According to r²SCAN+rVV10, a C atom (in C2H6GaN; bonded to 3 H and N; one of 2 alike) of the adsorbed product of the step O-Ga(NMe2)2* + H → O-Ga(NMe2)* + HNMe2 (earlier: Ga(NMe2)3 monomer binds at O-H and loses NMe2 as HNMe2) on silanol-terminated SiO₂ (α-cristobalite, (101) face) with 4.9 single ≡Si–OH sites per nm² (surface coverage 0.61 nm⁻²) (remark: the product may have lower forms) has a smallest bond length d(C–H) of 1.09 Å, a max. C-H bond distance of 1.10 Å, a C-N bond distance of 1.46 Å and a height above the topmost non-hydrogen atom of the adsorbate-free surface of 1.7 Å.
At the r²SCAN+rVV10 level, a C atom (bonded to 3 H and C) of adsorbed Pt(MeCp)Me3 (with a ligand detached from its metal) on bare AlN(10-10) (coverage 1.08 per nm²) (remark: partly dissociated, with a bond stretched by over 18%) shows a smallest bond length d(C–H) of 1.09 Å, a max. C-H bond distance of 1.10 Å, a bond distance R(C–C) of 1.49 Å and a height above the topmost non-hydrogen atom of the adsorbate-free surface of 3.1 Å.
At the r²SCAN+rVV10 level, a C atom (bonded to 2 H and 2 C; one of 2 alike) of intact adsorbed Ru(EtCp)2 on fluorinated monoclinic HfO2(001), with 7.6 bridging F per nm² (coverage 0.95 per nm²) (remark: one of several forms of this termination; the surface is metastable, as it has a lower form) shows a smallest bond length d(C–H) of 1.09 Å, a max. C-H bond distance of 1.10 Å, a lower end of the C–C bond-length range of 1.49 Å, a largest bond length d(C–C) of 1.52 Å and a height above the topmost non-hydrogen atom of the adsorbate-free surface of 3.1 Å.
According to r²SCAN+rVV10, a C atom (in C8H13Pt; bonded to 3 H and C) of reacted Pt(MeCp)Me3 (split into C8H13Pt (on Ge and Si) and CH3 (on Si)) on uncovered (100) face of Si₀.₅Ge₀.₅, reconstructed into asymmetric dimers with primitive (2×2) periodicity (surface coverage 0.82 nm⁻²) (remark: one random arrangement of the alloy; other products may be lower) has a smallest bond length d(C–H) of 1.09 Å, a max. C-H bond distance of 1.10 Å, a bond distance R(C–C) of 1.49 Å and a height above the topmost non-hydrogen atom of the adsorbate-free surface of 3.5 Å.
According to r²SCAN+rVV10, a C atom (in C12H33N4Zr; bonded to 3 H and N; C-N 1.45 Å) of reacted Zr(NEtMe)4 (turned into C12H33N4Zr (with H from the slab, on O)) on β-Si3N4(0001) with 6.0 OH and 6.0 NH per nm² (coverage 0.67 per nm²) (remark: the surface is metastable, as it has a lower form; other products may be lower) has a smallest bond length d(C–H) of 1.09 Å, a max. C-H bond distance of 1.10 Å and a height above the topmost non-hydrogen atom of the adsorbate-free surface of 5.1 Å.